DFT results

## Ti2PtNiAl2 [P-6m2, hexagonal]
OFR2 results
formation energy: -0.7 eV atom⁻¹

## Ge4SSeTe2 [R3m, rhombohedral]
MACE-MPA-0 (machine-learned potential) results
cell volume per atom: 25 Å³ per atom

## Sn2TiS3Se3 [P3m1, trigonal], under 1 GPa pressure
rVV10 results
cell volume per atom: 23 Å³ per atom

## CaAlPO [P63mc, hexagonal], constrained to the CaAlAsO lattice
r²SCAN results
computed bandgap energy: 2.8 eV

## BaCaO4 [Cmmm]
r²SCAN results
unit-cell edge length a: 5.103 Å
unit-cell parameter b: 6.727 Å
c-axis lattice parameter: 5.099 Å
theoretical density: 4.580 g/cm³
average nearest-neighbour interatomic distance: 1.865 Å
avg. distance from Ca to its 10 NNs: 2.648 Å

## Hf4ZnSnN2 [P-6m2, hexagonal]
GGA-PBEsol results
unit-cell edge length a: 3.223 Å
c-axis lattice parameter: 14.02 Å
theoretical density: 12.20 g/cm³
average nearest-neighbour interatomic distance: 2.404 Å

## MgCu2GeSe4 [I-42m, tetragonal]
GGA-PBEsol results
remark: without LO-TO splitting
ω_max(Γ): 285 cm-1

## C5Si3 [Pm, monoclinic]
MACE-MPA-0 (machine-learned potential) results
remark: without LO-TO splitting
ω_max(Γ): 843 cm-1